{"formula": "Ta3NiS6", "sg": "No. 182", "xc": "r²SCAN", "density [g/cm^3]": 7.61, "decomposition energy (negative if stable) [meV/atom]": -10, "energy of cohesion [eV atom⁻¹]": 5.78, "DOS at E_F [per eV per atom]": 0.25}
{"formula": "Pd7Sc4Ge6", "sg": "No. 229", "xc": "r²SCAN", "density [g/cm^3]": 8.00, "decomposition energy (negative if stable) [meV/atom]": 21, "energy of cohesion [eV atom⁻¹]": 4.81, "DOS at E_F [per eV per atom]": 0.54}
{"formula": "Li4PdAl3", "sg": "P-4m2", "xc": "r²SCAN", "density [g/cm^3]": 3.00, "decomposition energy (negative if stable) [meV/atom]": 35, "energy of cohesion [eV atom⁻¹]": 3.03, "DOS at E_F [per eV per atom]": 0.27}
{"formula": "SrIr4B4", "sg": "P42/n", "xc": "r²SCAN", "density [g/cm^3]": 12.75, "decomposition energy (negative if stable) [meV/atom]": -9, "energy of cohesion [eV atom⁻¹]": 6.65, "DOS at E_F [per eV per atom]": 0.51}
{"formula": "GdCo4Sn6", "sg": "I-42m", "xc": "r²SCAN", "density [g/cm^3]": 8.85, "decomposition energy (negative if stable) [meV/atom]": 46, "energy of cohesion [eV atom⁻¹]": 3.99, "DOS at E_F [per eV per atom]": 0.39}
{"formula": "VCr2C2", "sg": "Cmcm", "xc": "PBEsol", "density [g/cm^3]": 6.64, "decomposition energy (negative if stable) [meV/atom]": 87, "DOS at E_F [per eV per atom]": 0.70}
{"formula": "Ir2CaSi2", "sg": "No. 139", "case": "spin-unpolarized", "xc": "r²SCAN", "density [g/cm^3]": 9.58, "energy of cohesion [eV atom⁻¹]": 6.16, "DOS at E_F [per eV per atom]": 0.255}
{"formula": "CrCuO4", "sg": "No. 63", "xc": "r2SCAN+U+rVV10", "density [g/cm^3]": 4.31, "decomposition energy (negative if stable) [meV/atom]": -23}
{"formula": "β-CuNa2P2O7", "xc": "r2SCAN+U", "density [g/cm^3]": 3.09, "decomposition energy (negative if stable) [meV/atom]": -13}
{"formula": "GaFe7", "sg": "No. 139", "xc": "r²SCAN", "density [g/cm^3]": 8.07, "decomposition energy (negative if stable) [meV/atom]": 3, "energy of cohesion [eV atom⁻¹]": 4.50, "DOS at E_F [per eV per atom]": 0.52}
{"formula": "Mg3Rh3Ge", "sg": "R-3m", "xc": "r²SCAN", "density [g/cm^3]": 6.75, "decomposition energy (negative if stable) [meV/atom]": 22, "energy of cohesion [eV atom⁻¹]": 4.19, "DOS at E_F [per eV per atom]": 0.16}
{"formula": "Al2SrSb2O7", "sg": "No. 155", "xc": "r²SCAN", "density [g/cm^3]": 4.26, "decomposition energy (negative if stable) [meV/atom]": 25, "energy of cohesion [eV atom⁻¹]": 5.36}